DFT results

Q: What does HSE06 give for GaW$_{2}$ (#140)?
A: The lowest zone-center optical phonon frequency (negative if imaginary) is 90.01 cm⁻¹.

Q: What does PBEsol give for ordered Mg$_{0.2}$Cd$_{0.8}$Se (#82) (remark: without LO-TO splitting)?
A: The highest Γ-point phonon frequency is 272 cm⁻¹.

Task: estimate the PBEsol result for ordered Cd$_{2}$BeS$_{0.5}$Te$_{2.5}$ (#156).
Answer: lowest zone-center optical phonon frequency (negative if imaginary) -120.7 cm⁻¹

Task: estimate the LDA result for Ca$_{2}$NiP (#38).
Answer: volume 20.2 Å³ per atom

Task: estimate the r2SCAN result for ordered Mo$_{0.5}$W$_{1.5}$IrCu (#21).
Answer: average DOS within approximately ±0.4 eV of the Fermi level 0.885 states/eV per atom, maximum zone-centre phonon frequency ω$_{max}$ of the modelled cell 228.4 cm⁻¹ and mixing enthalpy with respect to I4/mmm W$_{2}$IrCu and I4/mmm Mo$_{2}$IrCu -3.059 meV/atom

Q: What does r2SCAN give for hexagonal FeGe (P6/mmm)?
A: The net magnetic moment μ is 1.14 μB/atom.
Experiment gives FeGe (B20, P213) a saturation moment per atom of 0.5 μB (bulk, field-saturated helimagnet).

Q: What does LDA give for AlKSe$_{2}$ (#140)?
A: The volume is 23.9 Å³ per atom.

Task: estimate the r2SCAN result for Fe2P-type GePt$_{2}$.
Answer: volume 15.5 Å³ per atom

Task: estimate the r2SCAN result for ordered InAs$_{0.25}$P$_{0.25}$Sb$_{0.5}$ (#8).
Answer: formation energy from the elements -0.28 eV/atom

Task: estimate the PBEsol result for ordered Cd$_{0.4}$Zn$_{0.6}$S$_{0.4}$Se$_{0.6}$ (#160) (+2% biaxial strain in the (11-20) plane, other dimensions held).
Answer: theoretical energy gap 0.52 eV

Q: What does PBEsol give for Cd4MgTe5 (R3m)?
A: The electron band mass is 0.08 mₑ.

Q: What does LDA give for AlCuSe$_{4}$Sn (#82) (+2% biaxial strain in the (001) plane)?
A: The volume is 24.0 Å³ per atom.